Calculated properties

## stannite-type Cu2HgSnSe4, Si replacing Cu (Si_Cu), 1 in 8
DFT-r2SCAN results
a: 5.878 Å
unit cell dimension c: 11.84 Å
avg. dopant–NN distance (4 neighbors): 2.328 Å
volume change per atom: 3.594 %

## orthorhombic BaCu2HfSe4 [I222]
DFT-HSE06 results
a: 6.480 Å
lattice parameter b: 7.896 Å
unit cell dimension c: 8.603 Å
D_calc: 5.726 g/cm³
mean nearest-neighbor separation: 2.486 Å
minimum interatomic distance: 2.320 Å

## monoclinic Sr2CaPt6PdB2 [C2/m]
DFT-r2SCAN results
a: 9.604 Å
lattice parameter b: 5.549 Å
unit cell dimension c: 8.363 Å

## rhombohedral MgHg2Zn2Te5 [R3m], Sb replacing Hg (Sb_Hg) (site 1 of 2), 1 in 8
DFT-r2SCAN results
a: 4.495 Å
unit cell dimension c: 56.21 Å
avg. dopant–NN distance (4 neighbors): 3.038 Å
volume change per atom: 1.528 %

## rhombohedral Ge2Bi2S2Te3 [R3m], As replacing Te (As_Te) (next to 3 Ge), 16.7% As
r2SCAN+rVV10 results
a: 4.072 Å
unit cell dimension c: 51.87 Å
avg. dopant–NN distance (3 neighbors): 2.559 Å
volume change per atom: -2.480 %

## GdInO3 [P63cm], Hf substituting for Gd (site 2 of 2), 1 in 6
DFT-PBEsol results
a: 6.272 Å
unit cell dimension c: 12.37 Å
avg. dopant–NN distance (7 neighbors): 2.189 Å
volume change per atom: -1.371 %

## cubic magnesium peroxide, Bi replacing Mg (Bi_Mg), 1 in 16
DFT-HSE06 results
a: 4.897 Å
avg. dopant–NN distance (6 neighbors): 2.337 Å
volume change per atom: 3.978 %

## wurtzite silicon carbide, vanadium replacing Si, 1 in 18
DFT-r2SCAN results
a: 3.088 Å
unit cell dimension c: 5.054 Å
avg. dopant–NN distance (4 neighbors): 1.971 Å
volume change per atom: 1.013 %

## rhombohedral CsMgH3 [R-3m], O replacing H (O_H) (site 1 of 2), 11.1% O
DFT-r2SCAN results
a: 6.227 Å
unit cell dimension c: 22.26 Å
avg. dopant–NN distance (2 neighbors): 1.956 Å
volume change per atom: 0.628 %

## orthorhombic InBiO4 [Cmmm]
DFT-r2SCAN results
a: 6.795 Å
lattice parameter b: 7.052 Å
unit cell dimension c: 3.347 Å
D_calc: 8.031 g/cm³
mean nearest-neighbor separation: 2.102 Å
minimum interatomic distance: 2.059 Å

## Cu3PSe4 [Pmn21], Te substituting for Cu (site 2 of 2), 1 in 12
DFT-r2SCAN results
a: 7.738 Å
lattice parameter b: 6.756 Å
unit cell dimension c: 6.468 Å
volume change per atom: 3.607 %

## monoclinic Mg6Pt5Au [P2/m], Sn replacing Mg (Sn_Mg) (next to 2 Au, 4 Mg and 6 Pt), 1 in 12
DFT-r2SCAN results
a: 4.680 Å
lattice parameter b: 5.958 Å
unit cell dimension c: 6.942 Å
avg. dopant–NN distance (12 neighbors): 2.862 Å
volume change per atom: 1.535 %

## hexagonal ordered MoS0.5Te1.5 [P-6m2]
r2SCAN+rVV10 results
a: 3.442 Å
unit cell dimension c: 27.52 Å

## cubic MgScRhZn [F-43m], Pt replacing Rh (Pt_Rh), 1 in 8
DFT-r2SCAN results
a: 6.428 Å
avg. dopant–NN distance (8 neighbors): 2.793 Å
volume change per atom: 0.328 %

## monoclinic Pu5Os3 [C2/c], Ti replacing Pu (Ti_Pu) (6-fold site), 1 in 20
DFT-PBEsol results
a: 11.96 Å
lattice parameter b: 10.59 Å
unit cell dimension c: 5.704 Å
avg. dopant–NN distance (6 neighbors): 2.727 Å
volume change per atom: -0.856 %

## monoclinic TiTa2VSi8 [C2]
DFT-r2SCAN results
a: 3.503 Å
lattice parameter b: 13.69 Å
unit cell dimension c: 7.106 Å

## tetragonal BeSnSb2 [I-42d]
DFT-r2SCAN results
a: 6.084 Å
unit cell dimension c: 12.22 Å
D_calc: 5.453 g/cm³
mean nearest-neighbor separation: 2.561 Å
average nearest-neighbor distance around Sn (CN = 4): 2.830 Å

## zircon-type lutetium orthovanadate [I41/amd], Ti replacing Lu (Ti_Lu), 1 in 6
DFT-r2SCAN results
a: 6.969 Å
unit cell dimension c: 6.169 Å
avg. dopant–NN distance (8 neighbors): 2.227 Å
volume change per atom: -2.078 %

## tetragonal BeCd4Te5 [I-4], As replacing Te (As_Te) (next to 4 Cd), 1 in 20
DFT-r2SCAN results
a: 10.01 Å
unit cell dimension c: 6.359 Å
avg. dopant–NN distance (4 neighbors): 2.587 Å
volume change per atom: -1.140 %

## La6In2CO [Fm-3m], Cl substituting for C, 1 in 4
DFT-r2SCAN results
a: 10.39 Å
avg. dopant–NN distance (6 neighbors): 2.776 Å
volume change per atom: 1.433 %

## tetragonal Zr2NiAl8 [P4/mmm]
DFT-r2SCAN results
a: 4.102 Å
unit cell dimension c: 10.75 Å

## rhombohedral Al6Ge5 [R-3c], C replacing Al (C_Al), 4.17% C
DFT-PBEsol results
a: 11.29 Å
unit cell dimension c: 11.63 Å
avg. dopant–NN distance (5 neighbors): 2.159 Å
volume change per atom: -2.708 %

## Y3Al4Ge2 [P31m], Ga substituting for Ge, 1 in 6
DFT-r2SCAN results
a: 7.104 Å
unit cell dimension c: 4.185 Å
avg. dopant–NN distance (9 neighbors): 2.908 Å
volume change per atom: 0.253 %

## trigonal Ti6Ta2Mo [P-3]
DFT-PBEsol results
a: 7.840 Å
unit cell dimension c: 2.809 Å
D_calc: 8.273 g/cm³
mean nearest-neighbor separation: 2.660 Å
minimum interatomic distance: 2.644 Å